With r2SCAN, we obtain for an In atom (neighbours O at 2.10, 2.14, 2.18, 2.20, 2.22 and 2.28 Å; nearest metal Ga at 2.86 Å; 4.01 Å from the defect) at an O vacancy (charge +1; the missing O was bonded to 2 In and 1 Ga; nearest metals In at 2.4 Å, In at 2.5 Å, Ga at 3.1 Å, Ga at 3.1 Å and In at 3.5 Å) in amorphous InGaZnO4 of low density (5.24 g/cm³) (remark: a learned potential made the glass; this form is never the stable one in HSE06) a s-projected atomic spin population (PAW sphere) of 0.005 electrons, a p-projected spin density integrated over the atomic PAW sphere of 0.003 electrons and a net spin of d character in the atom's projector augmented-wave sphere of 0.001 electrons. With HSE06 on r2SCAN geometries, we obtain for an O atom (neighbours Ga at 1.87 Å (which has 4 O), Zn at 2.01 Å (5 O), In at 2.14 Å (4 O); 5.27 Å from the defect) at an O vacancy holding one H (charge 0; as H on metal; the missing O was bonded to 2 Ga and 1 Zn; nearest metals Ga at 1.9 Å, Zn at 1.9 Å, Ga at 2.5 Å, Ga at 3.2 Å and In at 3.4 Å) in amorphous 1:3:2 indium-gallium-zinc oxide (remark: a learned potential made the glass; this form is never the stable one in HSE06) a s-projected atomic spin population (PAW sphere) of 0.013 electrons and a p-projected spin density integrated over the atomic PAW sphere of 0.092 electrons. Calculations on a Ga atom (neighbours O at 1.88, 1.90 and 1.90 Å; H at 2.13 Å; nearest metal Zn at 2.72 Å; 1.7 Å from the defect) with the most spin in its sphere at an O vacancy holding one H (charge 0; as H on metal; the missing O was bonded to 1 Ga and 2 Zn; nearest metals Ga at 1.7 Å, Zn at 1.8 Å, Zn at 2.2 Å, Zn at 2.6 Å and Ga at 3.2 Å) in amorphous 1:3:6 indium-gallium-zinc oxide with LAK on r2SCAN geometries (remark: a learned potential made the glass; this form is never the stable one in HSE06) yield a s-projected atomic spin population (PAW sphere) of 0.122 electrons, a p-projected spin density integrated over the atomic PAW sphere of 0.107 electrons and a net spin of d character in the atom's projector augmented-wave sphere of 0.002 electrons. Calculations on a Zn atom (neighbours O at 1.95, 1.98, 2.04 and 2.05 Å; nearest metal Zn at 2.91 Å; 2.74 Å from the defect) at interstitial H (charge 0; as H on metal; nearest metals Zn at 1.8 Å, Zn at 2.4 Å, Zn at 2.4 Å, Zn at 2.7 Å and Zn at 3.1 Å) in amorphous 1:1:2 indium-gallium-zinc oxide with LAK on r2SCAN geometries (remark: a learned potential made the glass; this form is never the stable one in HSE06) yield a s-projected atomic spin population (PAW sphere) of -0.002 electrons, a p-projected spin density integrated over the atomic PAW sphere of -0.002 electrons and a net spin of d character in the atom's projector augmented-wave sphere of 0.001 electrons. With r2SCAN, we obtain for a Ga atom (neighbours O at 1.83, 1.90, 2.00 and 2.03 Å; nearest metal Ga at 2.74 Å; 1.71 Å from the defect) at an O vacancy (charge +1; the missing O was bonded to 3 Ga; nearest metals Ga at 1.7 Å, Ga at 1.7 Å, Ga at 1.8 Å, Ga at 3.7 Å and Ga at 3.7 Å) in amorphous Ga2O3 (remark: a learned potential made the glass; this form is never the stable one in HSE06) a s-projected atomic spin population (PAW sphere) of 0.057 electrons, a p-projected spin density integrated over the atomic PAW sphere of 0.051 electrons and a net spin of d character in the atom's projector augmented-wave sphere of 0.014 electrons. Calculations on a Zn atom (neighbours O at 1.92, 1.97, 2.03, 2.10 and 2.37 Å; nearest metal Zn at 3.00 Å; 4.25 Å from the defect) at an O vacancy holding two H (charge +1; as unbonded H and H on metal; the missing O was bonded to 3 Ga; nearest metals Ga at 1.7 Å, Ga at 2.1 Å, Ga at 2.5 Å, Ga at 3.0 Å and Ga at 3.4 Å) in amorphous gallium-zinc oxide (5:1 Ga:Zn) with LAK on r2SCAN geometries (remark: a learned potential made the glass; this form is never the stable one in HSE06) yield a s-projected atomic spin population (PAW sphere) of 0.001 electrons, a p-projected spin density integrated over the atomic PAW sphere of 0.001 electrons and a net spin of d character in the atom's projector augmented-wave sphere of 0.002 electrons. With HSE06 on r2SCAN geometries, we obtain for an O atom (neighbours Zn at 1.92 Å (which has 3 O), Zn at 1.94 Å (4 O), Zn at 2.00 Å (4 O), Zn at 2.15 Å (5 O); 3.61 Å from the defect) at an O vacancy (charge +1; the missing O was bonded to 5 Zn; nearest metals Zn at 2.2 Å, Zn at 2.2 Å, Zn at 2.3 Å, Zn at 2.4 Å and Zn at 2.7 Å) in amorphous Ga-Zn oxide (Ga:Zn = 1:5) (remark: a learned potential made the glass; it may ionize in a larger cell; this form is never the stable one in HSE06) a s-projected atomic spin population (PAW sphere) of 0.005 electrons and a p-projected spin density integrated over the atomic PAW sphere of 0.046 electrons. With LAK on r2SCAN geometries, we obtain for a Zn atom (neighbours O at 1.92, 1.93 and 2.03 Å; H at 1.61 Å; nearest metal Zn at 2.64 Å; 1.61 Å from the defect) at an O vacancy holding two H (charge +1; as two H on metals; the missing O was bonded to 2 In and 2 Zn; nearest metals Zn at 1.8 Å, Zn at 2.4 Å, In at 2.5 Å, In at 2.6 Å and Zn at 2.7 Å) in amorphous In-Zn oxide (In:Zn = 1:3) (remark: a learned potential made the glass; the structure isn't a minimum in HSE06; this form is never the stable one in HSE06) a s-projected atomic spin population (PAW sphere) of 0.006 electrons, a p-projected spin density integrated over the atomic PAW sphere of 0.012 electrons and a net spin of d character in the atom's projector augmented-wave sphere of 0.011 electrons.